Simulation summary

Within SevenNet-0 (machine-learned potential), Cu8CaAs4 (I4/m) is found to have a heat of formation of -0.17 eV/atom.
Within HSE06 hybrid DFT, Sc2S2Te (Cm) is found to have a calculated band gap of 0.68 eV.
Within HSE06 hybrid DFT, HfZrCoAs (P21/m) (remark: doubtful: it includes the strain energy of another functional's geometry) is found to have a heat of formation of -0.74 eV/atom.
ordered LiTiPtAl0.5Ga0.5 (P4mm) was studied in TM, where its calculated band gap equals 0.00 eV.
In2Nb5(100) (C2/m) (film 14.9 angstroms in thickness) was studied in DFT (PBEsol), where its density of states within about 0.2 eV of the Fermi energy equals 0.805 states/eV per atom.
Within MVS, AlGa2P2Sb(100) (Imm2) (film 8.0 angstroms in thickness) is found to have a calculated band gap of 1.67 eV.
ZnAg2Sc(110) (P4mm) (film 11.7 angstroms in thickness) was studied in r²SCAN+D3(BJ), where its work function equals 3.99 eV.
The Zn_Li defect in Al2CuLiSe4 (I-4) (site fraction 1/8) was studied in HSE06 hybrid DFT, where its calculated largest energy gap near the Fermi level equals 2.790 eV and its calculated HOMO-LUMO gap equals 0.000 eV.
Zr4C2N (Cmmm) was studied in optB88-vdW, where its density of states within about 0.4 eV of the Fermi energy equals 0.343 states/eV per atom.
The Rh_Zr defect in baddeleyite (zirconia) (site fraction 1/8) was studied in r2SCAN meta-GGA, where its ΔE_sub equals 9.94 eV.
The As_S defect in Sn2ZrS6 (P-31m) (site fraction 1/18) was studied in DFT-LDA (remark: doubtful: it includes the strain energy of another functional's geometry), where its ΔE_sub equals 1.96 eV.
PtW4Ta5(101) (P4/mmm) (film 12.7 angstroms in thickness) was studied in HSE06 hybrid DFT, where its calculated band gap equals 0.00 eV.
Within HSE06 hybrid DFT, Pt7Ti (I4/mmm) is found to have a calculated band gap of 0.00 eV.
GaAgSc(10-10) (P-62m) (film 12.8 angstroms in thickness) was studied in r2SCAN meta-GGA (remark: doubtful), where its density of states within about 0.2 eV of the Fermi energy equals 0.567 states/eV per atom.
CdPb2S3 (Imm2) was studied in PET-MAD-S 1.6 (machine-learned potential), where its wavenumber of the lowest-lying optical phonon at the Brillouin zone centre (negative if imaginary) equals 37.56 cm⁻¹.
The V_Cr× defect in CrTi2CN2 (I4mm) (supercell size: 30 atoms) was studied in DFT (PBEsol) (remark: not the ground state), where its density of states within about 0.4 eV of the Fermi energy equals 0.356 states/eV per atom, its spin polarisation in the vicinity of the Fermi level equals 22.65 %, its net spin magnetic moment per cell equals 8.398 Bohr magnetons and its largest local magnetic moment (spin contribution) equals 1.807 Bohr magnetons.